monoclinic zirconium dioxide (space group P21/c), O_i–Si_Zr complex, charge -1, spin 1/2, about C1 symmetry, nucleus: Zr with 8 O at 2.07 to 2.40 Å, 2.26 Å from the atom with the most spin; PBEsol on HSE06 geometries (remark: this charge is never the stable one); e²qQ/h (⁹¹Zr): 19.4 MHz; N↑ − N↓ in the atom's Voronoi cell: -0.008 electrons